r2SCAN meta-GGA predicts that rhombohedral In4AlAs3Sb2 (R3m) ((0001) in-plane biaxial strain of -1.5%) has a strain along the (0001) plane normal of 0.868 %.

HSE06 hybrid DFT gives rhombohedral Li4RaSb2 (R-3m) ((0001) in-plane biaxial strain of +1%) a strain along the (0001) plane normal of -0.258 %.

HSE06 hybrid DFT gives rhombohedral MgHgZn2S4 (R3m) ((0001) in-plane biaxial strain of +2.4%) a strain along the (0001) plane normal of -1.677 %.

r2SCAN meta-GGA predicts that Sc2AlF9 (P-3m1) (-0.8% biaxial strain in the (0001) plane) has a strain along the (0001) plane normal of 1.015 %.

r2SCAN+rVV10 gives trigonal ZrMoSe3Te (P3m1) ((0001) in-plane biaxial strain of +0.5%) a strain along the (0001) plane normal of -0.279 %.

r2SCAN+rVV10 gives rhombohedral Cd3GeI8 (R-3m) ((0001) in-plane biaxial strain of +1%) a strain along the (0001) plane normal of -0.746 %.

GGA-PBEsol gives hexagonal TiAg3 (P63/mmc) ((0001) in-plane biaxial strain of -1%) a strain along the (0001) plane normal of 0.733 %.

r2SCAN meta-GGA predicts that BaB2SnO6 (R-3) (-0.5% biaxial strain in the (0001) plane) has a strain along the (0001) plane normal of 0.754 %.